{"compound": "aqueous cleavage of the Ge-O bond of GeH2(SiH3)-OH (a cluster model of SiGe) by OH⁻", "system": "3 added explicit waters, c(etchant) = 1 mol/L, along the associative path", "method": "DLPNO-CCSD(T)/CBS//B3LYP-D4 plus ωB97M-V/SMD solvation", "remark": "this method missed its lab check", "Gibbs energy barrier at 25 °C (largest rise from the reactants or any minimum reached first) [kJ/mol]": 49.2, "log10 of the Eyring rate per bond in s⁻¹ (25 °C, 1 mol/L of etchant)": 4.2}
{"compound": "aqueous Ge-O scission with H2O2 as the etching species (no O-O cleavage, GeCl2(OH)-OGeH3 cluster for GeO2)", "system": "3 added explicit waters, c(etchant) = 1 mol/L, along the associative path", "method": "ωB97M-V/C-PCM//B3LYP-D4", "remark": "this method missed its lab check", "Gibbs energy barrier at 25 °C (largest rise from the reactants or any minimum reached first) [kJ/mol]": 51.3, "log10 of the Eyring rate per bond in s⁻¹ (25 °C, 1 mol/L of etchant)": 3.8}
{"compound": "Si(NH2)3-NHSi(OH)3 + H3O⁺ acid hydrolysis reaction in water (Si–N cleavage, silicon nitride cluster model)", "system": "3 added explicit waters, c(etchant) = 1 mol/L, along the associative path", "method": "ωB97M-V/SMD//B3LYP-D4", "remark": "this method missed its lab check; probably overstates the barrier, as another protonated group would leave first; ωB97M-V's Si-N barriers are far below those from measured etch rates", "Gibbs energy barrier at 25 °C (largest rise from the reactants or any minimum reached first) [kJ/mol]": 70.2, "log10 of the Eyring rate per bond in s⁻¹ (25 °C, 1 mol/L of etchant)": 0.5}
{"compound": "the aqueous cleavage of the Si-Si bond of Si(AsH2)(SiH3)(OH)-SiH3 (a cluster model of silicon with arsenic) by HF2⁻", "system": "3 further explicit waters, etchant at 1 mol/L, associative path", "method": "r²SCAN-D4/SMD//B3LYP-D4", "remark": "this method missed its lab check", "Gibbs energy barrier at 25 °C (largest rise from the reactants or any minimum reached first) [kJ/mol]": 72.0, "log10 of the Eyring rate per bond in s⁻¹ (25 °C, 1 mol/L of etchant)": 0.2}
{"compound": "NH4⁺-assisted Si–O cleavage by aqueous HF2⁻ in the SiF3-OSiH3 model of SiO2", "system": "explicit solvation by 3 extra waters, 1 molar etchant in preassociated form, associative channel, distinct from the lowest channel identified", "method": "r²SCAN-D4/SMD//B3LYP-D4", "remark": "this method missed its lab check", "Gibbs energy barrier at 25 °C (largest rise from the reactants or any minimum reached first) [kJ/mol]": 21.9}
{"compound": "the aqueous cleavage of the Ge-O bond of Ge(OH)3-OGe(OH)3 (a cluster model of GeO2) by Cl⁻", "system": "3 further explicit waters, etchant at 1 mol/L, associative path", "method": "ωB97M-V/SMD//B3LYP-D4", "remark": "this method missed its lab check", "Gibbs energy barrier at 25 °C (largest rise from the reactants or any minimum reached first) [kJ/mol]": 71.4, "log10 of the Eyring rate per bond in s⁻¹ (25 °C, 1 mol/L of etchant)": 0.3, "log10 of the second-order Eyring rate constant per bond in L mol⁻¹ s⁻¹ (25 °C, dilute limit)": 0.4}
{"compound": "aqueous cleavage of the Si-O bond of Si(C3H7)(OH)2-OSiH3 (a cluster model of a low-k film or a silane's monolayer) by OH⁻", "system": "3 added explicit waters, c(etchant) = 1 mol/L, along the associative path", "method": "ωB97M-V/C-PCM//B3LYP-D4", "remark": "this method missed its lab check", "Gibbs energy barrier at 25 °C (largest rise from the reactants or any minimum reached first) [kJ/mol]": 53.1, "log10 of the Eyring rate per bond in s⁻¹ (25 °C, 1 mol/L of etchant)": 3.5}
{"compound": "Si-Si bond cleavage in Si(OH)2F-SiH3 (a cluster model of silicon) by F⁻ in aqueous solution", "system": "1 M etchant, 3 more waters treated explicitly, associative channel, distinct from the lowest-lying path found", "method": "PBE0-D3(BJ)/SMD//B3LYP-D4", "remark": "this method missed its lab check", "Gibbs energy barrier at 25 °C (largest rise from the reactants or any minimum reached first) [kJ/mol]": 54.3}
{"compound": "the aqueous cleavage of the Si-N bond of SiF2-NH in the ring SiF2NH(SiH2NH)2 (a cluster model of silicon nitride) by acid hydrolysis with H3O⁺", "system": "3 further explicit waters, etchant at 1 mol/L, a second alternative to the lowest path found, associative path", "method": "r²SCAN-D4/SMD//B3LYP-D4", "remark": "this method missed its lab check; rough, as a constrained structure stands in for a saddle; ωB97M-V's Si-N barriers are far below those from measured etch rates", "Gibbs energy barrier at 25 °C (largest rise from the reactants or any minimum reached first) [kJ/mol]": 67.1}
{"compound": "cleavage of the Ge-Cl bond in Ge(OH)3-Cl by aqueous F⁻", "system": "3 added explicit waters, c(etchant) = 1 mol/L, along the associative path", "method": "ωB97M-V/SMD//B3LYP-D4", "remark": "this method missed its lab check", "Gibbs energy barrier at 25 °C (largest rise from the reactants or any minimum reached first) [kJ/mol]": 21.6, "log10 of the Eyring rate per bond in s⁻¹ (25 °C, 1 mol/L of etchant)": 9.0, "log10 of the second-order Eyring rate constant per bond in L mol⁻¹ s⁻¹ (25 °C, dilute limit)": 9.0}
{"compound": "HF-promoted aqueous hydrolysis of the Si-Si bond of Si(SiH3)2(OH)-SiH3 (Si cluster model)", "system": "3 added explicit waters, c(etchant) = 1 mol/L, along the associative path", "method": "r²SCAN-D4/SMD//B3LYP-D4", "remark": "this method missed its lab check", "Gibbs energy barrier at 25 °C (largest rise from the reactants or any minimum reached first) [kJ/mol]": 122.5, "log10 of the Eyring rate per bond in s⁻¹ (25 °C, 1 mol/L of etchant)": -8.7}
{"compound": "cleavage of the Si–F bond by water, assisted by HF, in the SiH2(SiH3)–F cluster model of halogen-etched silicon in aqueous solution", "system": "3 added explicit waters, c(etchant) = 1 mol/L, along the associative path", "method": "PBE0-D3(BJ)/SMD//B3LYP-D4", "remark": "this method missed its lab check", "Gibbs energy barrier at 25 °C (largest rise from the reactants or any minimum reached first) [kJ/mol]": 59.0, "log10 of the Eyring rate per bond in s⁻¹ (25 °C, 1 mol/L of etchant)": 2.5}
{"compound": "H3O⁺-mediated Si–C bond hydrolysis in Si(OH)3–CH3 (low-k SiCOH cluster model) in aqueous solution", "system": "microsolvated by 3 extra waters, 1 mol/L etchant, direct reaction without forming an adduct, not the most favorable path found", "method": "PBE0-D3(BJ)/SMD//B3LYP-D4", "remark": "this method missed its lab check; probably too high, as the hydronium must stay beside the bond", "Gibbs energy barrier at 25 °C (largest rise from the reactants or any minimum reached first) [kJ/mol]": 183.3}
{"compound": "Ge-H bond cleavage in Ge(SiH3)(OH)2-H (SiGe cluster model) by aqueous OH⁻", "system": "3 added explicit waters, c(etchant) = 1 mol/L, along the associative path", "method": "PBE0-D3(BJ)/SMD//B3LYP-D4", "remark": "this method missed its lab check; ωB97M-V's barriers for Ge and SiGe are far above those from measured etch rates", "Gibbs energy barrier at 25 °C (largest rise from the reactants or any minimum reached first) [kJ/mol]": 83.7, "log10 of the Eyring rate per bond in s⁻¹ (25 °C, 1 mol/L of etchant)": -1.9}
{"compound": "H3O⁺-mediated Si–C bond hydrolysis in Si(OH)F2–CH3 (low-k SiCOH cluster model) in aqueous solution", "system": "1 M etchant, 3 more waters treated explicitly, associative channel, distinct from the lowest-lying path found", "method": "ωB97M-V/SMD//B3LYP-D4", "remark": "this method missed its lab check; probably too high, as the hydronium must stay beside the bond", "Gibbs energy barrier at 25 °C (largest rise from the reactants or any minimum reached first) [kJ/mol]": 194.5}
{"compound": "aqueous-phase Ge–H bond breaking by the OH⁻ ion in GeH(GeH3)2-H (a molecular model of germanium)", "system": "adduct-free direct pathway, 1 M etchant, 3 added explicit waters", "method": "ωB97M-V/SMD//B3LYP-D4", "remark": "this method missed its lab check; rough, as its top isn't a saddle; ωB97M-V's barriers for Ge and SiGe are far above those from measured etch rates", "Gibbs energy barrier at 25 °C (largest rise from the reactants or any minimum reached first) [kJ/mol]": 121.4, "log10 of the Eyring rate per bond in s⁻¹ (25 °C, 1 mol/L of etchant)": -8.5, "log10 of the second-order Eyring rate constant per bond in L mol⁻¹ s⁻¹ (25 °C, dilute limit)": -8.5}